Computed values

Task: estimate the MS0 result for Pb substituting for As in tetragonal SrRh$_{2}$As$_{2}$ [I4/mmm] (1/10 substitution).
Answer: electronic density of states near the Fermi level (within about 0.4 eV) 0.535 states/eV per atom

Task: estimate the PBEsol result for rhombohedral LiFePb$_{2}$O$_{6}$ [R3].
Answer: electronic density of states near the Fermi level (within about 0.4 eV) 0.311 states/eV per atom, spin polarization near the Fermi level -61.75 % and maximum local spin moment 1.393 μ_B

Task: estimate the r2SCAN result for hexagonal MgNiGa [P$\bar{6}$2m].
Answer: electronic density of states near the Fermi level (within about 0.4 eV) 0.471 states/eV per atom

Q: What does TM give for Ru substituting for Ta in TaS2 [R-3m] (25% Ru)?
A: The electronic density of states near the Fermi level (within about 0.4 eV) is 0.531 states/eV per atom, the spin polarization near the Fermi level is -11.32 %, the net spin magnetic moment per cell is 1.756 μ_B and the maximum local spin moment is 1.200 μ_B.

Task: estimate the HSE06 result for Cd substituting for In in tetragonal Sc$_{3}$In$_{2}$Al [P4/mmm] (1/8 substitution).
Answer: electronic density of states near the Fermi level (within about 0.4 eV) 0.577 states/eV per atom

Q: What does r2SCAN+SOC give for a neutral Sr vacancy in tetragonal SrCu$_{4}$As$_{2}$ [P4$_{2}$/mnm] (28-atom simulation cell)?
A: The electronic density of states near the Fermi level (within about 0.4 eV) is 0.291 states/eV per atom.

Q: What does SCAN+rVV10 give for neutral Hf on the Ir site in cubic HfTiFeIr [F$\bar{4}$3m] (32-atom simulation cell)?
A: The electronic density of states near the Fermi level (within about 0.4 eV) is 0.580 states/eV per atom, the spin polarization near the Fermi level is 24.47 %, the net spin magnetic moment per cell is 8.817 μ_B and the maximum local spin moment is 1.729 μ_B.

Q: What does WC give for Hf6InSb [Pm-3]?
A: The electronic density of states near the Fermi level (within about 0.4 eV) is 1.099 states/eV per atom.